Simulation summary

compound  symmetry  functional  relative weight of the Rashba component in the HSE06 valence-band-edge spin texture [%]
Ga₅As₃Te₃  Pmm2  HSE06 with spin-orbit coupling  82